| compound | symmetry | theory | result |
|---|---|---|---|
| PdAu2Bi3 | R-3m | r2SCAN | bulk modulus 83 GPa |
| Fe3CrO6 | C2, #5 | r2SCAN linear response | magnon stiffness (linear response) 574 meV Å² |